First-principles data

We ran harmonic transition-state theory on rev-vdW-DF2 on the reaction RuO(dmpd)* → Ru(dmpd)* + O* on Ru(10-15) (dmpd: 2,4-dimethylpentadienyl) (remark: this method missed its lab check on barriers; the barrier may be too low, as DFT didn't follow the whole path) and found that its log10 k_fwd (s⁻¹) at 200 °C is 8.6, its log10 k_fwd (s⁻¹) at 300 °C is 9.3, its log10 k_fwd (s⁻¹) at 400 °C is 9.8 and its log10 kb (s⁻¹ per site, unit coverages) at 300 °C is 4.2.
We ran ωB97M-V without VV10//ωB97X-D3(BJ) on gaseous Bi(NMe2) (name: (dimethylamido)bismuth) (remark: a ground state's spin is unsure) and found that its molecular dipole moment is 0.35 D.
When a nearest-neighbor C_i–As_Si pair in silicon (spin-polarized, total moment 1 μB at charge state 0 and 0 μB at charge state -1) is calculated with HISS (remark: it has rearranged away from the named sites; such values missed their lab check), the emission FWHM at 0 K for electron capture in charge state 0 is 0.15 eV and the PL band width W(0 K) for hole capture by the -1 state is 0.16 eV.
We ran PBE0-D3(BJ) on gaseous InMe2 and found that its dipole moment μ is 0.25 D, its ε_HOMO is -4.88 eV, its computed HOMO–LUMO gap is 2.68 eV, its ZPVE is 181.3 kJ/mol, its molar entropy under standard conditions of pressure, 298 K is 340 J/(mol K) and its harmonic wavenumber of the strongest infrared band is 467 cm⁻¹.
We ran B3LYP-D4/C-PCM on the fourth transition state in the aqueous cleavage of the Ge-O bond of Ge(OH)2F-OSiH3 (a cluster model of SiGe's oxide) by HF2⁻ (3 further explicit waters, etchant at 1 mol/L, associative path; at this point: Ge-O breaks) and found that its Ge-O bond distance (bond to the leaving group) is 2.890 Å and its abs(ν_imag) is 59 cm⁻¹.
We ran PBEsol ΔSCF on r2SCAN+rVV10 geometries on a surface Si atom (bonded to O and 2 C, and to O of the adsorbate; 1.5 Å below the adsorbate-free surface's top heavy atom) beside reacted atomic O (turned into CH3O (with CH3 from the slab, on Si)) on α-cristobalite SiO2(101) surface with 2.4 OSi(CH3)3 and 2.4 OH groups per nm² (adsorbed at an areal density of 0.61/nm²) (remark: its lab check passed, but had no case like this; one of several forms of this termination; other products may be lower) and found that its Si 2p3/2 core-level binding energy (CLBE, from the surface's pre-adsorption vacuum level, aligned to one measured peak) is 106.53 eV and its Si 2p3/2 binding energy shift relative to the substrate peak is -1.05 eV.
We ran r2SCAN+rVV10 on AlCl3 adsorbed on Ge(100)-(2×1), with one H on each dimer atom (coverage 0.78 per nm², intact) and found that its shortest adsorbate–surface Al–H distance is 1.78 Å and its maximum adsorption-induced Al–Cl bond length change is 0.044 Å.
We ran transition-state theory with Eckart tunneling on ωB97M-V//ωB97X-D3(BJ) on the gas-phase protolysis SiH3N(CH3)2 + HCOOH → SiH3OCHO + HN(CH3)2 (remark: this method missed its lab check on rates; overstated, as the saddle lies below the reactants) and found that its log10 of the reaction efficiency k/k_coll at 100 °C in the high-pressure limit is -2.3, its log10 of the reaction efficiency k/k_coll at 200 °C in the high-pressure limit is -3.0, its log10 of the reaction efficiency k/k_coll at 300 °C in the high-pressure limit is -3.5 and its log10 of the reaction efficiency k/k_coll at 400 °C in the high-pressure limit is -3.8.
When substitutionally doped 2H-MoSe2 (P63/mmc, N on Se, site fraction 6.25%, N_N = 2.0×10²¹ cm⁻³) (layered bulk, neutral dopants in a periodic supercell, undoped r2SCAN+rVV10 lattice parameters, without SOC) is calculated with LAK on r2SCAN+rVV10 geometries (remark: not checked against measurements; its carriers are neither clearly free nor bound; the valence band edge is ill-defined), the computed mean in-gap impurity-band position ⟨EIB⟩ − E_VBM is 0.09 eV, the computed offset from the valence band maximum to the bottom of the in-gap dopant band is -0.33 eV, the computed upper edge of the dopant-induced band in the gap with respect to the valence-band maximum is 1.07 eV, the occupied fraction of the impurity-derived gap states is 50 %, the dopant (N) contribution to the in-gap defect band is 9 % and the contribution from the neighbours of N to the impurity band in the band gap is 64 %.
We ran CCSD(T)//PBE0-D3(BJ) on the gas-phase reaction SbH2Cl → SbH + HCl (remark: not checked against measurements) and found that its ΔH_298K for the reaction is 137.5 kJ/mol.
We ran r2SCAN meta-GGA on silver at the Σ5 (310)[001] symmetric tilt grain boundary in fcc rhodium (Γ = 1/0.91 atoms/nm²) (remark: not checked against measurements) and found that its surface segregation energy from a substitutional site in bulk Rh, solute left at its as-cleaved site (negative if bound) is -1.23 eV.
When gaseous TiFCl (name: chlorofluorotitanium) is calculated with ωB97M-V//ωB97X-D3(BJ), the cation relaxation energy (E_relaxed − E_neutral geometry) is -0.25 eV.